{"compound": "Bi2 O5 S1", "space_group": "No. 1", "method": "vdW-DF-cx", "hole effective mass mh* harmonically averaged over directions [mₑ]": 1.408}
{"compound": "Mg3 S1 Se2", "space_group": "No. 156", "method": "r2SCAN meta-GGA", "hole effective mass mh* harmonically averaged over directions [mₑ]": 0.803}
{"compound": "Cd2 Mg1 Te3", "space_group": "No. 5", "system": "sheared by +1.5% between the [100] and [010] axes", "method": "optB88-vdW", "hole effective mass mh* harmonically averaged over directions [mₑ]": 0.390}
{"compound": "C4H3BrN2", "space_group": "No. 14", "system": "at 3 GPa", "method": "r2SCAN+D3(BJ)", "hole effective mass mh* harmonically averaged over directions [mₑ]": 1.443}
{"compound": "Au1 Ge4 Rb3", "space_group": "No. 59", "method": "r2SCAN meta-GGA", "hole effective mass mh* harmonically averaged over directions [mₑ]": 0.633}
{"compound": "H1 S2 V1", "space_group": "No. 160", "method": "rVV10", "hole effective mass mh* harmonically averaged over directions [mₑ]": 2.955, "shear modulus (VRH average) [GPa]": 31.97, "isotropic Young's modulus in the Voigt–Reuss–Hill (VRH) scheme [GPa]": 80.86, "C11 [GPa]": 205.4, "C12 [GPa]": 67.24}
{"compound": "C4H4Cl2HgN2", "space_group": "C2/c", "method": "r2SCAN+D3(BJ)", "hole effective mass mh* harmonically averaged over directions [mₑ]": 1.621, "shear modulus (VRH average) [GPa]": 5.10, "isotropic Young's modulus in the Voigt–Reuss–Hill (VRH) scheme [GPa]": 13.92, "Hill-averaged Poisson ratio": 0.363, "speed of sound (longitudinal, polycrystalline) [km s⁻¹]": 2.621}
{"compound": "alpha-SnSe", "method": "OFR2", "hole effective mass mh* harmonically averaged over directions [mₑ]": 0.318, "experiment": "hole mass 0.15 m_e (orthorhombic, distorted NaCl)"}
{"compound": "Cs1 K1 Se1 Te1", "space_group": "No. 156", "system": "uniaxial strain ε = +2.4% along [11-20]", "method": "DFT (PBEsol)", "hole effective mass mh* harmonically averaged over directions [mₑ]": 1.416, "elastic strain energy [meV atom⁻¹]": 1.057, "stress along the uniaxial loading direction (positive for tension) [GPa]": 0.357}
{"compound": "Hg1 Te3 Zn2", "space_group": "No. 1", "method": "r2SCAN meta-GGA", "hole effective mass mh* harmonically averaged over directions [mₑ]": 0.348}
{"compound": "Ba2 Bi1 Hf2 O9 Sc1", "space_group": "No. 65", "method": "optB88-vdW", "remark": "doubtful", "hole effective mass mh* harmonically averaged over directions [mₑ]": 1.623}
{"compound": "Al1 Ga1 In2 N4", "space_group": "No. 44", "system": "(001) in-plane biaxial strain of +2%", "method": "DFT (PBEsol)", "hole effective mass mh* harmonically averaged over directions [mₑ]": 0.714, "elastic strain energy [meV atom⁻¹]": 4.708, "direction-averaged in-plane stress σip (positive for tension) [GPa]": 2.705}
{"compound": "K1 Sb1 Se1 Te1", "space_group": "No. 160", "method": "r2SCAN meta-GGA", "remark": "doubtful", "hole effective mass mh* harmonically averaged over directions [mₑ]": 1.122}
{"compound": "Y4Li4Se3STe4", "space_group": "Pm", "method": "r2SCAN meta-GGA", "hole effective mass mh* harmonically averaged over directions [mₑ]": 0.549}
{"compound": "Cu6 Ta1 Te8 V1", "space_group": "No. 115", "method": "DFT (PBEsol)", "hole effective mass mh* harmonically averaged over directions [mₑ]": 0.379}
{"compound": "MoO3-II", "space_group": "P21/m", "method": "r2SCAN+rVV10", "remark": "doubtful", "hole effective mass mh* harmonically averaged over directions [mₑ]": 1.704}
{"compound": "As1 F6 In1", "space_group": "No. 148", "method": "AM05", "hole effective mass mh* harmonically averaged over directions [mₑ]": 3.280}
{"compound": "As1 Be1 Na1", "space_group": "No. 129", "method": "r2SCAN meta-GGA", "hole effective mass mh* harmonically averaged over directions [mₑ]": 0.307}
{"compound": "Al2 Ba1 S4", "space_group": "No. 97", "method": "r2SCAN meta-GGA", "remark": "doubtful", "hole effective mass mh* harmonically averaged over directions [mₑ]": 1.800}
{"compound": "Ba2 Ca1 S1 Se3 Sr1", "space_group": "No. 1", "method": "DFT (PBEsol)", "hole effective mass mh* harmonically averaged over directions [mₑ]": 0.463, "energy relative to the Pm ordering [meV atom⁻¹]": 2.436}
{"compound": "β-TeO2", "space_group": "Pbca", "system": "-3% biaxial strain in the (001) plane", "method": "AK13", "hole effective mass mh* harmonically averaged over directions [mₑ]": 0.993}
{"compound": "Nb2 O5", "space_group": "No. 12", "system": "sheared by +3.38% between the [100] and [010] axes", "method": "DFT (PBEsol)", "hole effective mass mh* harmonically averaged over directions [mₑ]": 1.170, "elastic strain energy [meV atom⁻¹]": 2.220, "τ_shear [GPa]": 1.198}
{"compound": "Al3 Ga5 S1 Se7", "space_group": "No. 156", "system": "at 1 GPa", "method": "rev-vdW-DF2", "hole effective mass mh* harmonically averaged over directions [mₑ]": 0.306}
{"compound": "wolframite InTaO4", "method": "r2SCAN meta-GGA", "hole effective mass mh* harmonically averaged over directions [mₑ]": 2.002, "shear modulus (VRH average) [GPa]": 76.26, "isotropic Young's modulus in the Voigt–Reuss–Hill (VRH) scheme [GPa]": 201.8, "Hill-averaged Poisson ratio": 0.323, "speed of sound (longitudinal, polycrystalline) [km s⁻¹]": 5.969}